{"compound": "siloxane-terminated α-quartz SiO2(0001), bare", "system": "etch step (*O)SiF3 + HF(g) → *OH + SiF4(g) (HF breaking the last Si-O back bond; once the site has reacted with 3 HF), 1.44 nm² surface cell", "method": "r2SCAN+rVV10", "zero-point correction to the activation barrier (from the adsorbed state) [eV]": -0.08, "zero-point correction to the transition-state energy (relative to the separated reactants) [eV]": 0.00, "zero-point correction to the adsorption energy before reaction [eV]": 0.08, "zero-point correction to the reaction energy (from the separated reactants to the separated products) [eV]": 0.07}
{"compound": "Ge(111) surface with each topmost Ge atom bonded to one H atom", "system": "etch step (*Ge)GeH2(OH) + HF(g) + H2O(g) → *GeH + GeH2F(OH)(g) + H2O(g) (HF breaking the last Ge-Ge back bond, with H2O as the proton's relay), 1.25 nm² surface cell", "method": "r2SCAN+rVV10", "zero-point correction to the activation barrier (from the adsorbed state) [eV]": -0.01, "zero-point correction to the transition-state energy (relative to the separated reactants) [eV]": 0.16, "zero-point correction to the co-adsorption energy of both molecules before reaction [eV]": 0.17, "zero-point correction to the reaction energy (from the separated reactants to the separated products) [eV]": -0.01}
{"compound": "hydrogen-passivated Si(100)-2×1 surface with one hydrogen atom on each dimer atom", "system": "etch step H2O2(g) → H2O (near the surface, with no covalent bond to it) + O (on the site's neighbour Si and a further Si), with the surface's Si-Si parted (the first reaction of H2O2 near the C-Si back bond of (*Si)2(*SiH)CH; C in place of the reacting Si atom), 1.18 nm² surface cell", "method": "r2SCAN+rVV10", "zero-point correction to the activation barrier (from the adsorbed state) [eV]": -0.05, "zero-point correction to the transition-state energy (relative to the separated reactants) [eV]": -0.01, "zero-point correction to the adsorption energy before reaction [eV]": 0.03, "zero-point correction to the reaction energy (from the separated reactants to the product) [eV]": 0.06}